an O vacancy in amorphous InGaZnO4 of low density (5.53 g/cm³), mean over O sites bonded to 1 In + 2 Zn by r²SCAN (remark: a learned potential made the glass; not checked against measurements) → energy relative to the average O site (charge +2) -0.31 eV
gas-phase reaction Al(CH3CH(CH2)CH3)2Br → Al(CH3CH(CH2)CH3)(CH3)Br + CH3CHCH2 by CCSD(T)//PBE0-D3(BJ) (remark: not checked against measurements) → reaction enthalpy at 298 K 78.4 kJ/mol
reaction Al(dmap)Cl2* → Al(dmap)Cl* + Cl* on Al/Ni-terminated NiAl(110), dmap: 1-dimethylamino-2-propoxide by optB88-vdW//rev-vdW-DF2 (remark: the same calculation in rev-vdW-DF2 missed its lab check; an adsorbate has partly split; the saddle has no imaginary mode on a rigid slab; the top lies below the separated reactants or products) → activation barrier from the adsorbed reactant 0.06 eV
gaseous Ir(CO)4, name: tetracarbonyliridium by ωB97M-V without VV10//ωB97X-D3(BJ) (remark: not checked against measurements) → mean static electronic polarizability 15.4 Å³
isolated slab with 8 metal-atom layers built from bulk ferroelectric Pca21 HfO2 in the (110) orientation, polar axis along c, under +3% biaxial strain, clean surfaces by HSE06 on r²SCAN+rVV10 geometries (remark: not checked against measurements; the k-mesh can miss a band edge) → ionisation energy (mean of both faces) 6.83 eV, electron affinity (mean of both faces) 1.51 eV, calculated band gap (counting any surface states) 5.31 eV
cluster of 5 Ir atoms on Ir(111), unreacted adsorbed state by GGA-PBEsol (remark: the same calculation in r2SCAN+rVV10 missed its lab check) → energy of the heaped or upright form less the flat-lying form 0.70 eV
HfO2 in the antipolar Pbca structure, dual-substituted on the cation sublattice with 6.25% La and 6.25% Nb, fully relaxed, single Hf28La2Nb2O64 SQS by r²SCAN+rVV10 → volume per cation site 33.50 Å³
Au3 Zr1 (Pmmn), a < c < b by r²SCAN + Boltzmann transport with electron-phonon scattering (remark: this method missed its lab check) → phonon-limited resistivity at 295 K (along a) 32.1 μΩ cm, phonon-limited resistivity at 295 K (along b) 20.0 μΩ cm, phonon-limited resistivity at 295 K (along c) 42.5 μΩ cm, phonon-limited resistivity at 295 K (from the conductivity's mean over directions) 28.7 μΩ cm, electron mean free path at 295 K, as ρλ over the phonon-limited resistivity 4.89 nm
gaseous Ru(dmpd), name: (2,4-dimethylpentadienyl)ruthenium by binary-encounter-Bethe (BEB) theory on Hartree-Fock orbitals with an ωB97M-V threshold (remark: not checked against measurements; Hartree-Fock's electronic state may differ from DFT's) → total electron-impact ionization cross section at 50 eV 22.6 Å², total electron-impact ionization cross section at 70 eV 23.7 Å², total electron-impact ionization cross section at 100 eV 23.0 Å², total electron-impact ionization cross section at 200 eV 18.2 Å², total electron-impact ionization cross section at 500 eV 10.7 Å², total electron-impact ionization cross section at 1000 eV 6.50 Å²
GaAs (F-43m), Mg on Ga's site at the Ga core of the Lomer edge dislocation, Burgers vector 1/2⟨110⟩, line along ⟨110⟩, glide plane (001), core structure: 5/7 ring, one defect per 16.0 Å of line by r²SCAN (remark: the crystal between the cell's cores is strongly sheared) → distance from Mg to its nearest atom (at the core, charge -1) 2.63 Å, Löwdin charge of Mg (at the core, charge -1) 1.40 e, distance of its best site from the core's centre (charge -1) 4.2 Å, excess Voronoi volume of its best site in the clean core (charge -1) 11.0 %
Cu3AsS4 (P-43m), r2SCAN structure by PBEsol + Boltzmann transport with a constant mean free path (remark: not checked against measurements) → transverse orbital magnetoresistance Δρ/ρ (averaged over three axes, with field times mean free path at 100 T nm) 1.6 %, transverse orbital magnetoresistance Δρ/ρ (averaged over three axes, with field times mean free path at 1000 T nm) 52 %, longitudinal orbital magnetoresistance Δρ/ρ (averaged over three axes, with field times mean free path at 100 T nm) 1.6 %, longitudinal orbital magnetoresistance Δρ/ρ (averaged over three axes, with field times mean free path at 1000 T nm) 30 %
C14 ScOs2 by PBEsol + Boltzmann transport (remark: the same calculation in r2SCAN missed its lab check; the mean free path is too short for Boltzmann transport to be reliable) → phonon-limited resistivity at 295 K (along a) 87.5 μΩ cm, phonon-limited resistivity at 295 K (along c) 30.9 μΩ cm, phonon-limited resistivity at 295 K (averaged over directions) 54.4 μΩ cm
SiO2(101) surface in the α-cristobalite phase with a silanol number of 4.9 OH/nm² (single silanols), etch step (*O)2Si(OH)2 + HF(g) → (*O)SiF(OH)2 + *OH (HF breaking the Si-O back bond; once the site has reacted with 1 H2O), computational cell spanning 1.63 nm² in the surface plane by transition-state theory on HSE06-D3(BJ)//r²SCAN+rVV10 (remark: r2SCAN+rVV10 missed its lab check on barriers) → log10 of the rate of crossing the barrier in s⁻¹ (from the gas at 1 Torr, per free site, 25 °C) -12.3, log10 of the rate of crossing the barrier in s⁻¹ (from the gas at 1 Torr, per free site, 250 °C) -6.4, log10 of the rate of crossing the barrier in s⁻¹ (from the gas at 1 Torr, per free site, 600 °C) -3.2, log10 of the rate constant of crossing the barrier in s⁻¹ (from the adsorbed state, 25 °C) -12.0, log10 of the rate constant of crossing the barrier in s⁻¹ (from the adsorbed state, 250 °C) -1.8, log10 of the rate constant of crossing the barrier in s⁻¹ (from the adsorbed state, 600 °C) 3.5
reactant complex of the gas-phase reaction Ti(N(CH3)2)4 + C6H5OH → Ti(OC6H5)(N(CH3)2)3 + HN(CH3)2, singlet; second reactant: a molecular model of a phenolic hydroxyl; surface modeled: an oxidised carbon mask, or a resist by ωB97M-V//ωB97X-D3(BJ) (remark: not checked against measurements) → enthalpy at 298 K relative to the separated reactants -39.3 kJ/mol
Mo (Im-3m), suspended (111)-oriented film, 0.73 nm in thickness,, 8 layers of atoms, upper face decorated with ordered chlorine adatoms (5.8 nm⁻²), J ∥ [1-21], T = 300 K by RPBE on rescaled r²SCAN geometries (remark: not checked against measurements) → ballistic conductance per width (Fermi level shifted by -0.2 eV) 5.76 G₀/nm, ballistic conductance per width (Fermi level shifted by -0.1 eV) 5.91 G₀/nm, ballistic conductance per width (Fermi level shifted by +0.1 eV) 4.99 G₀/nm, ballistic conductance per width (Fermi level shifted by +0.2 eV) 2.93 G₀/nm
clean Ru(0001), reaction HfI4 → HfI4* (between the inhibitors) at a full inhibitor layer of ethanol (bound by EtOH → C2H5O* + ½ H2; 5.7 per nm²), less one molecule per cell,, cell footprint 1.57 nm² by r²SCAN+rVV10 (remark: not checked against measurements; the inhibitors move aside, over an unknown barrier) → reaction energy (from the separated reactants to the adsorbed products) -3.64 eV
a free-standing (0001) film of 6 cation layers cut from wurtzite (P63mc) GaN, 2×2 cell, with 3 × (NH2⁻ added on the positive face and H⁺ added on the negative face) per 35 Å² cell by one-shot HSE06 on r²SCAN+rVV10 orbitals and geometries (remark: not checked against measurements) → surface energy (mean of both faces, relative to the crystal and free NH3 at 0 K) 0.47 J/m², energy relative to the bulk wurtzite (P63mc) phase and free NH3 at 0 K 85.6 meV per cation
elementary step cyclo[C(CH2CH3)(SiCl2)CHCHCHCH]* → cyclo[C(CH2CH3)(SiCl)CHCHCHCH]* + Cl* on the Ni/Si-terminated NiSi(111) surface by harmonic transition-state theory on RPBE//rev-vdW-DF2 (remark: the saddle has no imaginary mode on a rigid slab; the barrier may be too low, as DFT didn't follow the whole path) → log10 of the forward rate constant in s⁻¹ (200 °C) 10.5, log10 of the forward rate constant in s⁻¹ (300 °C) 10.9, log10 of the forward rate constant in s⁻¹ (400 °C) 11.1
(0001) face of beta-Si3N4 carrying 6.0 NH2 sites and 6.0 NH sites per nm², band of the Mo-N stretch of N bonded to Mo and Si (mixed with the twist of NH2 bonded to two Si; one mode per cell) at the reacting site before the step N-MoCl4* + NH3 → N-MoCl3(NH2)* + HCl (earlier: MoCl5 binds at N-H and loses Cl as HCl; one surface proton had also moved), cell covering 1.5 square nanometres by rev-vdW-DF2 (remark: not checked against measurements) → infrared intensity (per cell, field normal to the surface) 180 km/mol
B19 MoIr (Pmma), r2SCAN structure, axes b < a < c by HSE06 + Boltzmann transport with a constant mean free path (remark: the same calculation in r2SCAN missed its lab check) → apparent carrier density from the size of the mean Hall coefficient at 295 K 4.48 ×10²² cm⁻³, Hall mobility at 295 K per nm of mean free path 2.00 cm²/(V s)
clean monoclinic ZrO2(-111) surface, Cl atom (bonded to Zr of the surface) of reacted HCl (split into Cl (on Zr) and H (on O)), at a coverage of 0.75/nm² by r²SCAN on r²SCAN+rVV10 geometries (remark: other products may be lower) → Bader charge of Cl (ground state) -0.73 e, Bader charge of Cl (with the core hole, counting its charge) 0.01 e, adsorbate's gain of Bader electrons with the core hole (which overstates the charge transfer) 0.25
Y/Ta co-substituted HfO2 (monoclinic, P21/c) with cation fractions of 6.25% and 6.25%, respectively, εxx = εyy = -2% referred to the polar phase's (001) plane, this phase's own lowest-energy orientation, one SQS realization, Hf28Y2Ta2O64 by GGA-PBEsol (remark: not checked against measurements) → shortest edge of the pseudocubic cell 4.929 Å, middle edge of the pseudocubic cell 5.130 Å, longest edge of the pseudocubic cell 5.357 Å
a-In-Zn-O (cation ratio In:Zn = 1:1), Zn atom (bonded to 4 O; 3.75 Å from the defect) at an O vacancy holding one H (charge +1; as H on metal; the missing O was bonded to 3 In and 1 Zn; nearest metals Zn at 2.0 Å, In at 2.2 Å, In at 2.2 Å, In at 2.7 Å and Zn at 3.3 Å) by HSE06 on r²SCAN geometries (remark: such values missed their lab check; a learned potential made the glass) → quadrupole coupling C_Q of ⁶⁷Zn 21.6 MHz
SiMe3Cl adsorbed on bare β-Mo2N(001), coverage 0.69 × 10¹⁴ cm⁻², molecular state by rev-vdW-DF2 (remark: the surface is metastable, as it has a lower form; at best metastable, as a reacted form is lower in r2SCAN+rVV10) → shortest bond from adsorbate Cl to surface Mo 2.65 Å
pair of neutral Mg and Sr atoms in vacuum, lowest-energy electronic solution found, head-on encounter, energy as ECM by scalar-relativistic Hartree-Fock (remark: not checked against measurements) → distance of closest approach (at 1 eV) 2.990 Å, distance of closest approach (at 3 eV) 2.359 Å, distance of closest approach (at 10 eV) 1.759 Å, distance of closest approach (at 30 eV) 1.371 Å, distance of closest approach (at 100 eV) 1.002 Å, distance of closest approach (at 300 eV) 0.719 Å
gas-phase dissociation CF3CH2OCF2CHF2⁺ → CHF2CF2O + CF3CH2⁺ (rearranged), parent molecule: 1,1,2,2-tetrafluoroethyl 2,2,2-trifluoroethyl ether by ωB97M-V//ωB97X-D3(BJ) (remark: not checked against measurements) → dissociation energy at 0 K 1.72 eV
rocksalt ZrN (Fm-3m), structure optimized with r2SCAN by HSE06 + Boltzmann transport with a constant mean free path (remark: not checked against measurements) → transverse orbital magnetoresistance Δρ/ρ (averaged over three axes, with field times mean free path at 100 T nm) 0.57 %, transverse orbital magnetoresistance Δρ/ρ (averaged over three axes, with field times mean free path at 1000 T nm) 8.8 %, longitudinal orbital magnetoresistance Δρ/ρ (averaged over three axes, with field times mean free path at 100 T nm) 0.38 %, longitudinal orbital magnetoresistance Δρ/ρ (averaged over three axes, with field times mean free path at 1000 T nm) 3.5 %
the reaction SiOC(CH3)(CHC(CH3)(O))* → acac* + Si* on Ru/Si-terminated CsCl-type RuSi(110), acac: acetylacetonate by harmonic transition-state theory on r²SCAN+rVV10//rev-vdW-DF2 (remark: the same calculation in rev-vdW-DF2 missed its lab check on barriers) → log10 of the forward rate constant in s⁻¹ (200 °C) 1.0, log10 of the forward rate constant in s⁻¹ (300 °C) 3.0, log10 of the forward rate constant in s⁻¹ (400 °C) 4.4, log10 of the backward rate constant in s⁻¹ (300 °C, per site at unit coverages) 9.0
otherwise H-covered Si(001)-2×1, band of the Ge-H stretch of GeH bonded to Ge and two Si (one mode per cell) at the reacting site after the step SnH4(g) → SnH3* + H* (at the two atoms of one dimer (bare Ge and bare Ge)), 2.4 nm² cell by r²SCAN+rVV10 (remark: the product may have lower forms) → mean length of the stretching bonds 1.539 Å, Cartesian force constant between the bond's two atoms (along the bond) 15.1 eV/Å²
HCOOH adsorbed on the bare (111) facet of Rh, coverage 1.01 × 10¹⁴ cm⁻², molecular state by rev-vdW-DF2 (remark: at best metastable, as a reacted form is lower in r2SCAN+rVV10) → shortest bond from adsorbate O to surface Rh 2.15 Å
H-passivated GaP(001) with a 2×2 reconstruction, reaction AsH3(g) + H* → AsH2* + H2(g) (exchange with a surface group; the molecule's H atom bonds to the surface group's H atom, and the rest of the molecule stays on the surface) at a surface P atom, one H adsorbed on each dimer, 1.18 nm² slab cell by r²SCAN+rVV10 → zero-point correction to the activation barrier (from the adsorbed state) -0.06 eV, zero-point correction to the transition-state energy (relative to the separated reactants) -0.02 eV, zero-point correction to the adsorption energy before reaction 0.03 eV, zero-point correction to the reaction energy (from the separated reactants to the separated products) -0.12 eV
Y/Nb co-substituted Hf0.5Zr0.5O2 (monoclinic, P21/c) with cation fractions of 12.5% and 12.5%, respectively, fully relaxed, single Hf12Zr12Y4Nb4O64 SQS by r²SCAN+rVV10 (remark: not checked against measurements) → shortest edge of the pseudocubic cell 5.121 Å, middle edge of the pseudocubic cell 5.230 Å, longest edge of the pseudocubic cell 5.278 Å